Computed values

Task: estimate the r2SCAN result for NiScLaP2 (P6_3mc).
Answer: density of states at the Fermi level 0.029 per eV per atom

Task: estimate the r2SCAN result for Ti3In2S6 (P-1).
Answer: density of states at the Fermi level 0.30 per eV per atom

Task: estimate the r2SCAN result for Al7Ag5 (Pm).
Answer: density of states at the Fermi level 0.30 per eV per atom

Task: estimate the r2SCAN result for Rh2MgCaGe2 (P4mm).
Answer: density of states at the Fermi level 0.42 per eV per atom